Calculated properties

| Formula | Space group | Case | Functional | Result |
|---|---|---|---|---|
| Ga₂ZnTa | I4̄m2, #119 | - | DFT-r2SCAN | shear modulus 89.5 GPa; Young's modulus 222 GPa |
| CaTi4O6 | Cmcm | - | DFT-r2SCAN | V/N 10.2 A^3/atom |
| Ti₆CN₅ | C2/m, #12 | - | DFT-r2SCAN | heat of formation -1.81 eV atom⁻¹ |
| Zn2PtO4 | P1 | - | DFT-r2SCAN | total magnetic moment per atom 0.00 μ_B/atom |
| Tl2Ca(CN2)2 | P-3m1 | - | r²SCAN+rVV10 | V/N 17.6 A^3/atom |
| Mo₃LiK₃Se₅ | P1̄, #2 | neutral V_Se defect | DFT-r2SCAN | change in total cell magnetization due to one vacancy 0.00 Bohr magnetons |
| SrCu2O2 | Immm | neutral Cu vacancy, Cu-rich | DFT-r2SCAN | E_f 1.22 eV |
| Ir₂AlO₆ | Pbcn, #60 | - | DFT-r2SCAN | calculated density 9.43 g/cm3; signed distance to the hull of all other phases (positive above) 81 meV atom⁻¹; atomisation energy per atom 5.37 eV atom⁻¹; DOS at the Fermi level 0.42 per eV per atom |
| Nb₂Sr₅O₁₀ | P2₁, #4 | - | r²SCAN+rVV10 | V/N 15.2 A^3/atom |
| AlNa₂O₂ | R3̄m, #166 | - | DFT-r2SCAN | calculated density 2.79 g/cm3; signed distance to the hull of all other phases (positive above) 150 meV atom⁻¹; atomisation energy per atom 4.39 eV atom⁻¹; DOS at the Fermi level 0.07 per eV per atom |
| Hf₄N (011̄1) surface | P3̄m1, #164 | - | DFT-r2SCAN | work function Φ 3.74 eV |
| Ti₅C₄N | R3̄m, #166 | - | DFT-r2SCAN | V/N 10.0 A^3/atom |